- solid Hg(C9H18NS2)2 (C9H18NS2 has SMILES CC(C)CN(CC(C)C)C(=S)[S-]), molecular crystal, space group C2/c, 4 formula units per primitive cell: PBE0-D4//rev-vdW-DF2 (remark: the same calculation in rev-vdW-DF2 missed its lab check on differences between like compounds) static sublimation energy without vibrational contributions 156.1 kJ/mol, enthalpy of sublimation at 298 K, estimated as the static sublimation energy minus 2RT 151.1 kJ/mol, D4 vdW part of the vibrationless sublimation energy 175.7 kJ/mol
- reaction SiH3CH3* → CH3* + SiH3* on Si-terminated PtSi(011) (axes b < a < c) precovered with 5.1 F per nm², 1.58 nm² surface supercell: harmonic transition-state theory on r2SCAN+rVV10//rev-vdW-DF2 (remark: the same calculation in rev-vdW-DF2 missed its lab check on clean surfaces' barriers) log10(reaction probability per collision from the gas) at 300 °C, site blocking by the layer ignored -19.7
- gas-phase dissociative ionization e⁻ + MnCp(CO)(OH2) → MnCp(OH2)⁺ + CO + 2 e⁻: ωB97M-V//ωB97X-D3(BJ) (remark: not checked against measurements; a ground state's spin is unsure) thermodynamic energy threshold E_thr at 0 K 5.89 eV
- amorphous Ga2O3 (a-Ga2O3), Ga atom (bonded to 4 O; 3.52 Å from the defect) at an O vacancy with one H 2.9 Å away (charge -1; as H on metal; the missing O was bonded to 3 Ga; the metals nearest to the vacant site are Ga at 1.3 Å, Ga at 1.6 Å, Ga at 2.6 Å, Ga at 3.5 Å and Ga at 3.5 Å): DFT (r2SCAN) (remark: such values missed their lab check; a learned potential made the glass; metals trap two of the electrons) ⁷¹Ga QCC (C_Q) -21.1 MHz, quadrupole asymmetry parameter η 0.57
- atomic Cl adsorbed on Si-terminated CoSi2(111) precovered with 3.4 (EtCp) per nm², 1.49 nm² surface supercell: rev-vdW-DF2 (remark: the layer rearranges into a lower form than its reference) sum of net atomic Bader charges over the adsorbate -0.72 e, change in work function due to adsorption 0.07 eV, harmonic ν_max of the adsorbate 250 1/cm
- gaseous GeH2(NMe3), name: dihydrido(trimethylamine)germanium: binary-encounter-Bethe (BEB) theory on G0W0 levels//ωB97X-D3(BJ) (remark: not checked against measurements) electron-impact TICS at 8 eV 0.150 Å², electron-impact TICS at 10 eV 0.974 Å², electron-impact TICS at 12 eV 2.11 Å², electron-impact TICS at 15 eV 3.89 Å², electron-impact TICS at 20 eV 7.59 Å², electron-impact TICS at 30 eV 12.6 Å²
- amorphous In-Ga-Zn-O (In:Ga:Zn = 1:4:1), Ga atom (bonded to 4 O and 1 H; to 4 O without the defect; 1.84 Å from the defect) at an O vacancy holding two H (charge 0; as two H on metals; the missing O was bonded to 1 In, 1 Ga and 2 Zn; nearest metals Zn at 1.9 Å, Zn at 2.0 Å, In at 2.2 Å, Ga at 2.3 Å and Ga at 3.6 Å): LAK on r2SCAN geometries (remark: such values missed their lab check; a learned potential made the glass; includes a lasting rearrangement of the glass) ⁷¹Ga QCC (C_Q) -13.6 MHz
- AlN(10-10) with 1 ML NH2 atop surface Al and 1 ML H atop surface N (one per site), band of the symmetric N-H stretch of weakly hydrogen-bonded NH2 bonded to Al (2 modes per cell) at the reacting site after the step N-H* + N-Hf(NH2)3* → (N)2Hf(NH2)2* + NH3 (earlier: HfCl4 binds at N-H and loses Cl as HCl, then NH3 replaces the grafted group's Cl with NH2, releasing HCl (three times)), 0.9 nm² supercell: rev-vdW-DF2 (remark: not checked against measurements; the product may have lower forms) integrated IR absorption intensity per cell, polarised along the surface normal 0.1 km/mol
- zircon (O4SiZr), O vacancy next to N at the O position, charge 0, spin 1/2, about Cs symmetry, nucleus: Zr with 7 O at 2.06 to 2.24 Å, 3.76 Å from the atom with the most spin: r2SCAN on HSE06 geometries (remark: this charge is never the stable one; the isotropic part is numerically unsure by about 3 MHz; the isotropic part lacks core polarization; in a test radical the isotropic part was over 25% off the all-electron value) isotropic component of the ⁹¹Zr hyperfine tensor -21.6 MHz
- regular Si-Si bond with added H and Cl near the interface of nitrided SiO2 on Si(001), at a depth of 1.2 Å in the Si from interface 1: DFT (r2SCAN) (remark: one site in one model; shallow levels aren't counted) charge state of lowest formation energy over the whole Si band gap 0.00 e
- Sc-terminated ScSi(010) slab with Sb substituted at one Sc site 4.8 Å below the surface, axes labelled so that c < a < b: RPBE on rescaled rev-vdW-DF2 geometries (remark: the same calculation in rev-vdW-DF2 missed its lab check on pure metals) formation energy of substitutional Sb at the Sc site relative to SbH3(g) − 3/2 H2(g) and Sc(s) 2.16 eV
- SiH(CH3)3 adsorbed on Mo(110) already carrying 10.7 Si adatoms per square nanometre, 1.12 nm² surface supercell: rev-vdW-DF2 adsorbate C–Si bond length 1.88 Å, adsorbate Si–H bond length 1.51 Å
- hydroxylated monoclinic (-111) HfO2 with surface densities of 2.3 × 10¹⁴ cm⁻² terminal OH, 2.3 × 10¹⁴ cm⁻² bridging OH and 2.3 × 10¹⁴ cm⁻² H2O, N atom (in C9H17N2Zr; bonded to 2 C and Zr; N-C 1.45 Å, N-Zr 2.10 Å) of the adsorbed product of the step O-H* + ZrCp(NMe2)3 → O-Zr(C5H5)(NMe2)2* + HNMe2, coverage 0.76 × 10¹⁴ cm⁻²: PBEsol ΔSCF on r2SCAN+rVV10 geometries (remark: its lab check passed, but had no case like this; the product may have lower forms) N 1s BE (vs. E_vac of the adsorbate-free surface, one-point calibration to experiment) 402.16 eV
- Al(CH3)2Cl* → Al(CH3)Cl* + CH3* on Al/Sc-terminated Al3Sc(111) with 10.3 Sc/nm² preadsorbed, 1.16 nm² surface supercell: RPBE//rev-vdW-DF2 (remark: the barrier may be too high, as the path starts above the reactants' lowest state; the clean surface's value is doubtful) change in transition-state energy from the clean surface, with both energies relative to the gas -1.30 eV
- amorphous SiO2 with 4.1 OH per nm², band of the rock of CH2 bonded to C and N (mixed with the rock of CH3 bonded to C; rock of CH3 bonded to N; the higher in wavenumber of 2 such; one mode per cell) at the reacting site before the step O-H* + (O)2Hf(NEtMe)2* → (O)3Hf(NEtMe)* + HNEtMe (earlier: Hf(NEtMe)4 binds at O-H and loses NEtMe as HNEtMe, then the grafted group loses NEtMe as HNEtMe to another O-H), 1.5 nm² cell: rev-vdW-DF2 (remark: such values missed their lab check in r2SCAN+rVV10; one small patch, and a learned potential made the glass) harmonic wavenumber 1133 1/cm
- Mg at the Σ5 (310)[001] symmetric tilt grain boundary in fcc Al, substitutional solute on the Al site, 0.99 atoms nm⁻²: DFT (r2SCAN) closest Mg-Al approach 2.94 Å, increase in normal expansion over the pure, solute-free grain boundary 0.02 Å
- fluorinated (0001) surface of α-Al2O3, with terminal and bridging F at 5.1 and 5.1 nm⁻² respectively, etch step *AlF2 + *O + HF(g) + HF(g) → *AlF2-F + *O-H + HF(g) (HF splitting its H-F bond over AlF2 and O, with a second HF as the proton's relay), 1.37 nm² supercell: RPBE//r2SCAN+rVV10 (remark: not checked against measurements; a better way to the gas may need less; other bonds change too; the product isn't quite the equation's) E_des of the gaseous product 0.22 eV
- OZn, Ir at the Zn position: r2SCAN with HSE06 band edges (remark: spin-orbit coupling matters here, and is left out; less sure for a partly filled d or f shell; the host's gap may be too narrow) (+2/+1) level relative to the valence band maximum 1.57 eV, (+2/+1) level's depth below the conduction band minimum 0.98 eV, donor ionization energy (+1/0) 0.38 eV
- orthorhombic antipolar ZrO2 (space group No. 61, Pbca) containing strontium on 6.25% and niobium on 12.5% of its cation sites, fully relaxed, single Zr26Nb4Sr2O64 SQS: DFT (LDA) (remark: not checked against measurements) smallest of the three pseudocubic lattice parameters 4.997 Å, intermediate edge length of the pseudocubic cell 5.043 Å, long-axis lattice parameter of the pseudocubic cell 5.222 Å
- cubic Sc2O3 (Ia-3), vacancy of O, net spin 1 μB at charge +1 and 0 μB at charge 0: HSE06 + one-dimensional multiphonon theory (remark: other routes probably dominate; such values missed their lab check badly, and real capture can be far faster) direct nonradiative multiphonon electron capture cross section at T = 300 K, initial charge state +1 1e-15 cm², direct nonradiative multiphonon electron capture cross section at T = 150 K, initial charge state +1 1.4e-15 cm², direct nonradiative multiphonon electron capture cross section at T = 450 K, initial charge state +1 1e-15 cm², electron capture coefficient Cn at 300 K by direct multiphonon capture, initial charge state +1 1.1e-08 cm³/s, Ea of the electron capture cross section around 300 K, defect initially in charge state +1 0.00 eV
- dimerized Si(100) (2×1) fully covered by OH/H pairs, one per dimer, with the OH groups in line along one side of the row, N atom (bonded to 2 C and Al; accepting an H bond from O) of intact adsorbed Al(NMe2)3, coverage 0.85 × 10¹⁴ cm⁻²: HSE06 ΔSCF on r2SCAN+rVV10 geometries (remark: its lab check passed, but had no case like this; the surface is metastable, as it has a lower form; at best metastable, as a reacted form is lower) N 1s BE (vs. E_vac of the adsorbate-free surface, one-point calibration to experiment) 402.39 eV
- CW2 (P-31m), zinc impurity atoms dissolved, element-rich limits at μi = μi(pure element) or where a vacancy formation energy reaches zero, other compounds neglected: optB86b-vdW on r2SCAN geometries (remark: the same calculation in r2SCAN missed its lab check) Q (V_W mechanism, equilibrium, W-rich, from the most stable site) 4.33 eV, equilibrium activation energy for diffusion by the W vacancy mechanism, relative to its most stable site (C-rich limit) 4.25 eV
- interstitial Cu at the Σ3 (112)[1-10] symmetric tilt grain boundary in rock-salt TiN, solute coverage of one atom per 0.88 nm²: RPBE (remark: not checked against measurements) solute-induced change in the work of separation per solute atom in the Rice-Wang model, lowest-energy site on either fracture surface (negative = embrittling) -1.07 eV
- Rh (Fm-3m), Ge randomly substituted for Rh, defect-to-lattice-site ratio 2.9:100, frozen ions, orientationally averaged: PBEsol + Kubo-Greenwood ρ_res 10.3 micro-ohm cm, residual resistivity per unit defect concentration 3.6 μΩ cm per % of sites